| crystal | system | theory | remark | ¹⁷⁷Hf isotropic hyperfine parameter a_iso [MHz] | ¹⁷⁷Hf anisotropic hyperfine parameter b (A∥ = a + 2b) [MHz] |
|---|---|---|---|---|---|
| baddeleyite-type hafnium oxide | Y_Hf-N_O associate, charge +3, spin 1/2, on the O site with 3 Hf at a mean 2.08 Å, about C1 symmetry, nucleus: Hf with 7 O at 2.02 to 2.26 Å and 1 N at 2.58 Å, 2.58 Å from the atom with the most spin | DD-PBE0 on HSE06 geometries | the isotropic part lacks core polarization | 16.5 | 1.12 |